transition-state theory on rev-vdW-DF2//r²SCAN+rVV10 (no better than guessing on published processes) gives the initial uptake of tricarbonyl(trimethylenemethane)ruthenium after the inhibitor 3-hexyne (100 Pa; a layer with a one-molecule gap in each cell wherever it stays) on clean ruthenium (0001) versus OH-terminated amorphous Ta2O5 (4.7 OH/nm²) (under 10 Pa of precursor) (remark: this method missed its lab check on sticking probabilities; first steps on ideal surfaces, not a film's selectivity; one patch of a glass that a learned potential made; the limits are for a further step that takes 1 s or no time; the slab has a lower form; this approach missed its lab check on selectivity; uptake on Ru(0001) is rough; uptake on Ta2O5 may be too low) a lower limit of log10 of the uptake-rate ratio Ru(0001)/Ta2O5 at 150 °C of -7.2, a lower limit of log10 of the uptake-rate ratio Ru(0001)/Ta2O5 at 250 °C of -5.9, a lower limit of log10 of the uptake-rate ratio Ru(0001)/Ta2O5 at 350 °C of -5.1, an upper limit of log10 of the uptake rate on Ru(0001) over that on Ta2O5 at 150 °C of -4.2, an upper limit of log10 of the uptake rate on Ru(0001) over that on Ta2O5 at 250 °C of -0.9 and an upper limit of log10 of the uptake rate on Ru(0001) over that on Ta2O5 at 350 °C of 0.3.